Within one-shot HSE06 on r²SCAN+rVV10 orbitals and geometries, a Pbcn GeO2 (110) slab model (α-PbO2 prototype, 3 cation layers, no substrate) (clean slab, indexed to a 4.3 × 5.3 × 4.8 Å bulk cell) (remark: not checked against measurements; the k-mesh can miss a band edge) is found to have an ionisation energy (mean of both faces) of 8.91 eV, an average electron affinity (EA) of the top and bottom surfaces of 5.26 eV and a theoretical band gap (counting any surface states) of 3.64 eV. An F atom (bonded to C, and to Ti of the surface) of intact adsorbed CHF3 on clean C54-TiSi2(001) (coverage = 0.64/nm2) was studied in r²SCAN+rVV10 (remark: the thin slab distorts; the surface is metastable, as it has a lower form), where its bond length d(F-C) equals 1.39 angstrom, its F(adsorbate)-Ti(surface) bond distance equals 2.28 angstrom and its height relative to the topmost heavy atom of the surface before adsorption equals 2.3 angstrom.